DFT results

CuAl [Pm-3m] by SevenNet-0 (machine-learned potential) → ΔHf -0.19 eV atom⁻¹ [measured: CuAl (C2/m): formation enthalpy = -9.8 kcal/mol (298 K)]